{"compound": "AlMe3 adsorbed on bare α-quartz SiO2(0001), closed by siloxane bridges", "system": "molecular adsorption, coverage 0.70 nm⁻²", "method": "rev-vdW-DF2//r2SCAN+rVV10", "remark": "not checked against measurements; counts from the monomer, though the vapour can be largely dimers", "ΔE_ads (negative means binding) [eV]": -0.46}
{"compound": "Mo(110) with adsorbed SiH₂Cl₂ and no other surface species or termination layer", "system": "molecular adsorption, coverage 0.89 nm⁻²", "method": "r2SCAN+rVV10", "remark": "this method missed its lab check; at best metastable, as a reacted form is lower in r2SCAN+rVV10", "ΔE_ads (negative means binding) [eV]": -2.87}
{"compound": "(benzene)(1,3-cyclohexadiene)ruthenium adsorbed on β-Si3N4(0001) with 6.0 F and 6.0 NH per nm²", "system": "molecular adsorption, coverage 0.67 nm⁻²", "method": "HSE06-D3//r2SCAN+rVV10", "remark": "not checked against measurements", "ΔE_ads (negative means binding) [eV]": -0.74}
{"compound": "ethylene glycol adsorbed on hydroxylated α-Al2O3(0001), with 15.3 bridging OH per nm²", "system": "molecular adsorption, coverage 0.73 nm⁻²", "method": "rev-vdW-DF2//r2SCAN+rVV10", "remark": "not checked against measurements", "ΔE_ads (negative means binding) [eV]": -0.97}
{"compound": "NO adsorbed on amorphous HfO2 with 6.7 OH per nm²", "system": "coverage 0.84 per nm², intact", "method": "HSE06-D3//r2SCAN+rVV10", "remark": "not checked against measurements; one small patch, and a learned potential made the glass", "ΔE_ads (negative means binding) [eV]": -0.33}
{"compound": "AlCl₃ adsorbed on Si(100)-(2×1) with one OH and one H per dimer, all OH on the same side of the row", "system": "molecular adsorption, coverage 0.85 nm⁻²", "method": "RPBE-D3//r2SCAN+rVV10", "remark": "not checked against measurements; counts from the monomer, though the vapour can be largely dimers", "ΔE_ads (negative means binding) [eV]": -1.67}
{"compound": "Ru(acac)2(CO)2 adsorbed on Ru(0001) precovered with 13.2 Al per nm²", "system": "1.59 nm² cell, acac: acetylacetonate", "method": "RPBE//rev-vdW-DF2", "remark": "the same calculation in rev-vdW-DF2 missed its lab check on clean surfaces; the surface itself rearranges; the search may have missed a lower arrangement of the layer", "binding energy to the surface (negative if bound) [eV]": 0.01, "E_ads − E_ads(clean surface), positive if weaker [eV]": -0.51}
{"compound": "MeOH adsorbed on fluorinated monoclinic ZrO2(-111), with 18.0 F per nm²", "system": "molecular adsorption, coverage 0.75 nm⁻²", "method": "r2SCAN+rVV10", "remark": "not checked against measurements; the surface is metastable, as it has a lower form; a bond of the surface opens", "ΔE_ads (negative means binding) [eV]": -1.28}